First-principles data

[r2SCAN] Y2Mo2Si2C (space group C2/m): plasma frequency ωp = 2.35 eV, root-mean-square Fermi velocity = 3.89 ×10⁵ m/s, ρλ = 39.0 ×10⁻¹⁶ Ω m², lowest Drude plasma frequency = 1.99 eV, maximum plasma energy ħω_p = 2.55 eV, ρλ product along the best axis = 32.8 ×10⁻¹⁶ Ω m²